First-principles data

DFT (r2SCAN) run on interstitial N at the Σ5 (310)[001] symmetric tilt grain boundary in θ-CuAl2, 2.2 solute atoms per nm² (remark: may include another fault beside the boundary) finished: shortest nitrogen-aluminum distance = 1.87 Å, solute-induced expansion normal to the boundary (relative to the clean boundary) = 0.11 Å